Simulation summary

compound  case  method  force pulling the N atom back toward the surface at 4.4 fs [eV/Å]  force pulling the N atom back toward the surface at 9.35 fs [eV/Å]  force pulling the N atom back toward the surface at 14.42 fs [eV/Å]  force pulling the N atom back toward the surface at 21.83 fs [eV/Å]  force pulling the N atom back toward the surface at 30.13 fs [eV/Å]  force pulling the N atom back toward the surface at 39.3 fs [eV/Å]
pristine AlN(10-10)  recoil ejection of N from the surface, 11.28 eV primary knock-on atom N in the topmost position, 3 N–Al bonds to the slab, directed along the normal toward vacuum, 0.93 nm² cell, 0 K, one simulation  r2SCAN molecular dynamics  4.72  6.36  5.84  1.75  1.36  1.05